First-principles data

Calculations on As$_{2}$Co$_{2}$K in I4/mmm with LDA (remark: doubtful: it includes the strain energy of another functional's geometry) yield a formation energy of -0.4 eV per atom.

Calculations on AlCa$_{2}$Ir$_{2}$Si in P4mm with revTPSS yield a formation energy of -0.7 eV per atom.

Calculations on NbO$_{7}$Sc$_{2}$Ti in Cm with PBEsol yield a formation energy of -3.2 eV per atom.

Calculations on Mo$_{5}$Nb$_{2}$Ta$_{4}$W in I4/mmm with r²SCAN yield a formation energy of -0.2 eV per atom.

Calculations on Ag$_{2}$InLaO$_{4}$ in P$\bar{3}$m1 with LDA (remark: doubtful: it includes the strain energy of another functional's geometry) yield a formation energy of -1.7 eV per atom.

Calculations on Br$_{4}$LiNi in I$\bar{4}$ with r2SCAN+rVV10 (remark: not the ground state; doubtful: it relaxed to a cell whose proportions differ from the given one's by over 8%) yield a formation energy of -1.0 eV per atom.

Calculations on AlInSc$_{2}$ in Fm$\bar{3}$m with RPA@r2SCAN yield a formation energy of -0.4 eV per atom.

Calculations on Hf$_{2}$SeTe in Pc with MS-B86bl yield a formation energy of -0.9 eV per atom.

With r²SCAN, we obtain for HfPSiZr in R3m a formation energy of -1.0 eV per atom.

With MACE-MPA-0 (machine-learned potential), we obtain for NaB2NbO6 in R-3 a formation energy of -2.6 eV per atom.

Calculations on Ni2Cd3 in P-3m1 with RPA@r2SCAN yield a formation energy of 0.0 eV per atom.

With WC, we obtain for V2MoIr in P4/mmm (remark: doubtful: it includes the strain energy of another functional's geometry) a formation energy of -0.3 eV per atom.

With HSE06, we obtain for Bi$_{3}$Br$_{2}$IPb$_{6}$ in C2/m a formation energy of -0.3 eV per atom.

Calculations on TiMnRhGe in F-43m with MACE-MPA-0 (machine-learned potential) yield a formation energy of -0.5 eV per atom.

Calculations on Al$_{2}$AsIn$_{2}$N$_{2}$P in Cm with PET-OMat-S (machine-learned potential) yield a formation energy of -0.2 eV per atom.

Calculations on AlGa$_{3}$Ge$_{4}$Pt$_{4}$ in P$\bar{4}$3m with r2SCAN+SOC yield a formation energy of -0.5 eV per atom.

With rVV10, we obtain for PtS$_{2}$SnTe$_{2}$ in P3m1 (remark: doubtful: it relaxed to a cell whose proportions differ from the given one's by over 8%) a formation energy of -0.4 eV per atom.

With HSE06, we obtain for AlAsPSc in Cc a formation energy of -0.8 eV per atom.

Calculations on CdCsLiS$_{2}$ in I$\bar{4}$m2 with HSE06 yield a formation energy of -1.2 eV per atom.

Calculations on CaCu$_{2}$Ga$_{2}$Sc in P$\bar{3}$m1 with SevenNet-0 (machine-learned potential) yield a formation energy of -0.4 eV per atom.

Calculations on Cd3Zn3S2Se4 in P3m1 with vdW-DF3-opt1 yield a formation energy of -0.7 eV per atom.

With PBEsol, we obtain for In2Ga2As3Sb in R3m a formation energy of -0.2 eV per atom.

Calculations on AsGaInSb in R3m with PBEsol yield a formation energy of -0.1 eV per atom.

Calculations on Zn3Pt6CoNi2 in C2/m with MACE-MPA-0 (machine-learned potential) yield a formation energy of -0.3 eV per atom.

Calculations on Ta$_{3}$Te$_{4}$ in P6$_{3}$/m with r²SCAN yield a formation energy of -0.3 eV per atom.

With PBEsol, we obtain for F$_{6}$TiY in Fm$\bar{3}$m a formation energy of -3.7 eV per atom.

With LDA, we obtain for CdMg$_{2}$Te$_{5}$Zn$_{2}$ in R3m (remark: doubtful: it includes the strain energy of another functional's geometry) a formation energy of -0.5 eV per atom.

With r²SCAN, we obtain for Cs2Zn3Zr2S8 in P-1 a formation energy of -1.4 eV per atom.

With r2SCAN+D3(BJ)-ATM, we obtain for Si$_{5}$Tl$_{6}$ in R$\bar{3}$c a formation energy of 0.5 eV per atom.

With PBEsol, we obtain for Cd$_{2}$Se$_{3}$TeZn$_{2}$ in Pm a formation energy of -0.5 eV per atom.

With HSE06, we obtain for CGeSi$_{8}$ in R3m a formation energy of 0.2 eV per atom.

Calculations on Cd$_{4}$MgSSe$_{4}$ in R3m with PET-OMAD-S (machine-learned potential) yield a formation energy of -0.7 eV per atom.